{"compound": "Cl6 Li1 Na1 Pb2", "space_group": "R3", "method": "r2SCAN+rVV10", "electron effective mass m* [m_e]": 1.90}
{"compound": "Cr2 Ru1 Ta3", "space_group": "P4/mmm", "method": "r2SCAN", "d ln M/d ln V": 4.68, "inverse volume compressibility [GPa]": 238}
{"compound": "Cl5 Gd1 K2", "space_group": "Pnma", "method": "r2SCAN+rVV10", "3p orbital population per K atom (occupied states)": 6.0, "band center ε_3p − E_VBM of occupied K states [eV]": -10.94, "5d orbital population per Gd atom (occupied states)": 1.6, "4f orbital population per Gd atom (occupied states)": 7.1, "band center ε_4f − E_VBM of occupied Gd states [eV]": -3.13, "3p orbital population per Cl atom (occupied states)": 5.6}
{"compound": "Mn1 N2 Zr4", "space_group": "Cmcm", "method": "r2SCAN", "density of states at the Fermi level [per eV per atom]": 0.43}
{"compound": "TlOsF6", "space_group": "R-3m", "method": "r2SCAN", "me* in the ab plane [m_e]": 13}
{"compound": "Mn2FeS4", "space_group": "Imma", "method": "r2SCAN", "intraband plasma frequency [eV]": 1.37, "rms Fermi velocity ⟨v_F²⟩^(1/2) [×10⁵ m/s]": 2.23, "ρ·λ [×10⁻¹⁶ Ω m²]": 64.4, "minimum plasma frequency [eV]": 1.18, "maximum plasma energy ħω_p [eV]": 1.57, "ρλ along the most favorable axis [×10⁻¹⁶ Ω m²]": 52.2}
{"compound": "Sc2 Si1", "space_group": "P-62m", "method": "r2SCAN", "d ln M/d ln V": 0.37, "inverse volume compressibility [GPa]": 84.7}
{"compound": "CH2CoO3", "space_group": "R-3", "method": "r2SCAN+U+rVV10", "me* in the ab plane [m_e]": 27, "c-axis electron effective mass [m_e]": 37}
{"compound": "Cl2 Cs1 F1", "space_group": "P4/mmm", "method": "r2SCAN+rVV10", "electron effective mass m* [m_e]": 0.57}
{"compound": "CaRuO4", "space_group": "I41/amd", "method": "r2SCAN", "me* in the ab plane [m_e]": 11, "c-axis electron effective mass [m_e]": 6.4}
{"compound": "Ag1 Ga4 Ir3 La2", "space_group": "P-4m2", "method": "r2SCAN", "electric field gradient (EFG) Vzz at lanthanum nuclei [×10²¹ V/m²]": 5.18, "EFG asymmetry parameter η at the La site": 0.74, "abs(CQ) for La [MHz]": 25.8, "position of the highest-frequency peak in the lanthanum NQR spectrum [MHz]": 5.21, "electric field gradient (EFG) Vzz at silver nuclei [×10²¹ V/m²]": 10.4, "EFG asymmetry parameter η at the Ag site": 0.00}
{"compound": "Ru1 S5 Y7", "space_group": "Cmc2_1", "method": "r2SCAN", "electric field gradient (EFG) Vzz at ruthenium nuclei [×10²¹ V/m²]": -12.4, "EFG asymmetry parameter η at the Ru site": 0.14, "abs(CQ) for Ru [MHz]": 138, "position of the highest-frequency peak in the ruthenium NQR spectrum [MHz]": 41.2}
{"compound": "Cu4 Ga1 Pt1", "space_group": "P-3m1", "method": "r2SCAN", "5d orbital population per Pt atom (occupied states)": 9.2, "centroid of the occupied Pt 5d PDOS (EF = 0) [eV]": -3.67, "3d orbital population per Cu atom (occupied states)": 9.8, "centroid of the occupied Cu 3d PDOS (EF = 0) [eV]": -3.07, "4s orbital population per Ga atom (occupied states)": 1.3, "centroid of the occupied Ga 4s PDOS (EF = 0) [eV]": -7.62}
{"compound": "Co8 Hf3 Ni1", "space_group": "R3m", "method": "r2SCAN", "ΔEf [eV/atom]": -0.21}
{"compound": "Ag1 Cu1 O4 Y2", "space_group": "P-6m2", "method": "r2SCAN shifted to the HSE06 gap", "n(E ⊥ c) at 589 nm": 2.16, "refractive index at 589 nm for light polarized along c": 2.04}
{"compound": "C1 Li1 Na1 O3", "space_group": "P-62m", "method": "r2SCAN", "electron density-of-states effective mass [m_e]": 0.65, "conduction band effective density of states Nc at room temperature [cm⁻³]": 1.3e+19, "energy separation to the next conduction band [eV]": 0.97, "hole effective mass [m_e]": 6.5, "hole DOS mass mdh [m_e]": 13, "NV (300 K) [cm⁻³]": 1.2e+21}
{"compound": "LaNi3Cu9", "space_group": "C2/m", "method": "r2SCAN", "reflectivity at 450 nm [%]": 56, "reflectivity at 550 nm [%]": 59, "reflectivity at 633 nm [%]": 60, "reflectivity at 650 nm [%]": 61}
{"compound": "Al2 Hf1 Ni4 Ti1", "space_group": "P4/mmm", "method": "r2SCAN", "ε1 at 633 nm": 9.7, "ε″(633 nm)": 11}
{"compound": "La1 Te6 Tl3 Y2", "space_group": "C2/m", "method": "r2SCAN+rVV10", "4d orbital population per Y atom (occupied states)": 1.8, "5s orbital population per Te atom (occupied states)": 1.7, "band center ε_5s − E_VBM of occupied Te states [eV]": -11.03, "5p orbital population per Te atom (occupied states)": 4.5, "band center ε_5p − E_VBM of occupied Te states [eV]": -2.52}
{"compound": "Mn2VGa", "space_group": "Fm-3m", "method": "r2SCAN", "intraband plasma frequency [eV]": 4.33, "rms Fermi velocity ⟨v_F²⟩^(1/2) [×10⁵ m/s]": 4.51, "ρ·λ [×10⁻¹⁶ Ω m²]": 12.9, "spin polarization of the current [%]": 59}
{"compound": "Ac1 Co1 N3", "space_group": "C2/m", "method": "HSE06", "calculated smallest direct gap [eV]": 1.81, "calculated energy gap including spin-orbit interaction [eV]": 1.60, "calculated spin-orbit-corrected direct band-gap energy [eV]": 1.80}
{"compound": "B2 Ru5 Sn1 Ta2", "space_group": "P4/mbm", "method": "r2SCAN", "average volume per atom [Å³ per atom]": 13.3}
{"compound": "KLiMgS2", "space_group": "I-4m2", "method": "r2SCAN", "ΔEf [eV/atom]": -1.56}
{"compound": "Co2 In2 O7", "space_group": "I4_1/amd", "method": "r2SCAN+U", "2p orbital population per O atom (occupied states)": 4.9, "band center ε_2p − E_VBM of occupied O states [eV]": -3.00}